DFT results

Compound & Space group & Case & Functional & Remark & Average electron effective mass [m_e] & measured \\
\hline
Ca3Al3Si2NbO14 & P321 & - & GGA-PBEsol & doubtful & 2.50 & - \\
baddeleyite-type scandium oxyfluoride & - & (001) in-plane biaxial strain of +2% & DFT-LDA & doubtful & 2.60 & - \\
zinc-blende BP & F-43m & - & r²SCAN & - & 0.30 & electron mass = 0.67 m_e (zincblende, 300 K) \\
AlGa3S4Br4 & Cm & using the AlGa3S4I4 cell parameters & rVV10 & - & 0.38 & - \\